| Formula | Functional | Magnetic moment [μB/atom] |
|---|---|---|
| orthorhombic LaLuO3 | HSE06 hybrid DFT | 0.0 |